compound; space group; system; method; remark; result
amorphous multicomponent oxide with In, Ga and Zn cations in a mole ratio of 4:1:1; -; "O vacancy (charge +1; the missing O was bonded to 4 In; nearest metals In at 2.2 Å, In at 2.2 Å, In at 2.3 Å, In at 2.7 Å and In at 3.8 Å)"; LAK on r²SCAN geometries; "not checked against measurements; a learned potential made the glass; it may ionize in a larger cell; this form is never the stable one in HSE06"; "rms EPR linewidth ΔB_rms (whole pattern, In, Ga and H hyperfine structure) 180.5 mT; standard deviation of the complete electron paramagnetic resonance line shape from hyperfine coupling to all indium, gallium and hydrogen nuclei but the single largest contributor 81.9 mT; PR_spin (fraction of cell, ≈170 atoms) 0.100"
Si₃Ge (space group P-4m2) in which B replaces 2.08% of the Ge atoms (2.5×10²⁰ cm⁻³); -; ordered-alloy model without spin-orbit coupling, periodic arrangement of neutral dopant atoms, undoped bulk r2SCAN cell dimensions; LAK on r²SCAN geometries; the same calculation in HSE06 missed its lab check; "optical effective mass of the undoped host at the same hole concentration in the rigid-band approximation 0.331 m₀; unscreened intraband plasma energy ħω_p of the dopant-free host with the Fermi level rigidly shifted to the same hole density 1.02 eV"
low-density amorphous InGaZnO₄ (4.75 g/cm³); -; "Ga atom (neighbours O at 1.85, 1.86, 2.02 and 2.09 Å; H at 1.72 Å; nearest metal Zn at 2.91 Å; 1.72 Å from the defect) at interstitial H (charge -1; as H on metal; nearest metals Ga at 1.7 Å, Zn at 1.7 Å, Zn at 3.4 Å, In at 3.6 Å and Zn at 3.6 Å)"; DFT (r2SCAN); "such values missed their lab check; a learned potential made the glass; usually not the lowest form at this charge"; "⁷¹Ga quadrupole coupling constant (C_Q) -29.2 MHz; η (EFG) 0.25"
ionizing collision of an electron with a free TiF₃(NH₃) molecule producing TiF₂(NH₃) + F⁺ + 2e; -; -; CCSD(T)//ωB97X-D3(BJ); not checked against measurements; thermodynamic threshold energy at 0 K 23.60 eV
rutile GeO2; P42/mnm; vacancy of O, charge +1, spin 1/2, about C2v symmetry, nucleus: Ge with 6 O at 1.87 to 1.95 Å, 3.41 Å from the atom with the most spin; PBEsol on HSE06 geometries; this charge is never the stable one; "⁷³Ge NQCC (eQV_zz/h) 16.8 MHz; net spin within the atom's Voronoi cell 0.020 electrons"
hexagonal Ti₅Si₃; P6₃/mcm, #193; exchange of a host Ti atom with a neighboring Ti vacancy, Ti(6g) → equivalent site, jump length 3.22 Å, fractional displacement (-0.25, 0.25, 0); DFT (r2SCAN); "not checked against measurements; not relaxed in its magnetic state"; energy barrier Eb 2.07 eV
InEt3 adsorbed on hydroxylated α-Al2O3(0001), with 15.3 bridging OH per nm²; -; undissociated, 0.73 molecules/nm²; r²SCAN+rVV10; -; "length of the shortest adsorbate-to-surface In-O bond 2.34 Å; largest adsorption-induced change in In-C bond length 0.038 Å"
monoclinic HfO₂; P2₁/c, #14; Li dopant on a Hf site, charge -2, spin 1/2, about C1 symmetry, nucleus: O with 3 Hf at 2.04 to 2.18 Å, 2.73 Å from the atom with the most spin; DD-PBE0 on HSE06 geometries; this charge is never the stable one; "isotropic hyperfine interaction with the oxygen-17 nucleus -9.20 MHz; anisotropic ¹⁷O hyperfine coupling constant b (A∥ = a + 2b) -7.08 MHz; ¹⁷O NQCC 1.22 MHz; net spin within the atom's Voronoi cell 0.039 electrons"